Calculated properties

Compound & Symmetry & Case & Method & Remark & Result \\
\hline
monoclinic Mn-Co-Ir compound Mn2Co5Ir13 & Cm & - & DFT-r2SCAN & - & E_form -0.06 eV/atom \\
tetragonal Sr2MgTeO6 & I4/m & - & DFT-r2SCAN & - & V/N 12.4 Å3/atom \\
rhombohedral ScTiC (scandium titanium carbide) & R-3m & - & DFT-r2SCAN & - & V/N 15.3 Å3/atom \\
CoRhGe2 & Pmn21 & - & DFT (LDA) & - & V/N 13.6 Å3/atom \\
orthorhombic Ca3La3RuPd5Sn3 & Amm2 & interstitial H atom (H_i) & DFT-r2SCAN & - & binding energy of an extra hydrogen atom to the host lattice 0.42 eV; effective volume of one added hydrogen atom 8.7 Å3; ΔM_tot of the cell on adding one H atom 0.00 μB \\
monoclinic Ca2SnGeS4 & Cm & - & DFT-r2SCAN & - & total magnetic moment per atom 0.00 Bohr magnetons per atom \\
monoclinic NbV2O6 (niobium vanadium oxide) & P21 & (100) slab & DFT-r2SCAN & on (100), with the saddle 0.06 eV below the gas & ΔE‡_diss from H2O(g) (r²SCAN) 0.00 eV \\
(011) orthorhombic Ga2Al2GeSb2Te surface & P21212 & - & r2SCAN+rVV10 & - & IP 5.15 eV \\
tetragonal PbBiAl2O5F & P4/m & - & r2SCAN, with faces that a learned potential relaxed and DFT didn't & - & formation energy of a 5 nm nanoparticle from MLIP-relaxed slabs (no DFT relaxation) -2.340 eV/atom \\
tetragonal Cu7Se4 (copper selenide) & I41 & - & PET-MAD corrected by r2SCAN, by classical dynamics & - & Arrhenius activation energy of copper diffusivity in the pristine bulk crystal from MD simulations using a DFT-corrected machine-learning potential 0.19 eV; log₁₀ D*_Cu (600 K, perfect crystal, value or upper limit) -4.98 log₁₀ of cm²/s \\
hexagonal Cs3KSn4P4 (cesium potassium tin phosphide) & P63mc & (11-20) slab & DFT-r2SCAN & - & γ_surf 0.39 J m-2 \\
cubic Nb-Mn compound NbMn & Pm-3m & - & DFT-r2SCAN & - & B0 232 GPa \\
triclinic CdZnBe3S5 (cadmium zinc beryllium sulfide) & P1 & - & r2SCAN+rVV10 & - & calculated density 3.56 g cm⁻³; signed distance to the hull of all other phases (positive above) 32 meV atom⁻¹; cohesion energy 4.07 eV/atom \\
orthorhombic BaThAlP3 (barium thorium aluminum phosphide) & Pnma & - & DFT-HSE06 & - & calculated energy band gap 0.81 eV \\
Y4ZrNi25 & Cmmm & - & DFT-r2SCAN & - & charge-current spin polarization Pj (majority spin positive) 13 %; lowest intraband plasma frequency over all polarization directions 3.04 eV; maximum directional plasma frequency ωp,max 4.06 eV; ρ0λ 13.2 10⁻¹⁶ Ω m²; (ρλ)_min (best transport axis) 10.1 10⁻¹⁶ Ω m²; (ρλ)_max (worst axis) 19.0 10⁻¹⁶ Ω m² \\
monoclinic La15Cu16AlO48 (lanthanum copper aluminum oxide) & Cm & - & r2SCAN+U & - & calculated energy band gap 0.59 eV \\
Pd2Te3S & P-3m1 & - & r2SCAN+rVV10 & - & V/N 22.6 Å3/atom \\
rhombohedral Ni3Ga3Ge2 (nickel gallium germanide) & R3m & - & DFT-r2SCAN & - & signed distance to the hull of all other phases (positive above) 40 meV atom⁻¹; electronic DOS g(EF) 0.27 per eV per atom \\
(100) orthorhombic Sc-Nb-Al compound ScNb2Al3 surface & Cmmm & - & DFT-r2SCAN & - & E_vac − EF 3.94 eV \\
Ti3Sn2O8 & R-3m & - & DFT-r2SCAN & - & total magnetic moment per atom 0.00 Bohr magnetons per atom \\
Cu2CdZrO4 & P2/c & - & DFT-HSE06 & - & calculated energy band gap 2.79 eV \\
orthorhombic Nb-Fe-Al compound NbFeAl2 & Pbam & - & DFT-r2SCAN & - & E_form -0.28 eV/atom \\
rhombohedral La6MoO12 (lanthanum molybdenum oxide) & R-3 & - & DFT-HSE06 & - & calculated energy band gap 3.72 eV \\
Cd3TeO6 & R-3 & - & DFT-r2SCAN & - & E_form -1.31 eV/atom \\
rhombohedral Ba2Sr2ZnTiSb2O12 & R-3 & - & DFT-HSE06 & - & calculated energy band gap 4.19 eV \\
cubic Cd2P5 (cadmium phosphide) & F-43m & - & DFT-HSE06 & - & calculated energy band gap 1.45 eV \\
hexagonal TaW3C4 (tantalum tungsten carbide) & P-6m2 & - & DFT-r2SCAN & - & E_form -0.19 eV/atom \\
tetragonal V10Re3Fe3Sb2 (vanadium rhenium iron antimonide) & I4/mmm & (001) slab & RPBE & on (001), next to V & activation barrier Ea for dissociating gaseous H2 on the surface, calculated with the RPBE functional 1.26 eV; H2 dissociation TS energy (RPBE) 1.26 eV; E_ads(dissociated H2, adjacent fragments, RPBE) 0.99 eV \\
orthorhombic CsRbGd2O4 (cesium rubidium gadolinium oxide) & Pmmn & - & DFT-r2SCAN & - & G 42 GPa; modulus of elasticity in tension 108 GPa \\
hexagonal Hf-Zr-Ni compound HfZrNi6 & P-6m2 & - & DFT-r2SCAN & - & total magnetic moment per atom 0.00 Bohr magnetons per atom \\
(01-11) trigonal CsLa2SbS2 surface & P-3m1 & - & r2SCAN+rVV10 & - & γ_surf 0.62 J m-2 \\
(100) tetragonal AgHF2 surface & I4/mcm & - & DFT-r2SCAN & - & γ_surf 0.31 J m-2 \\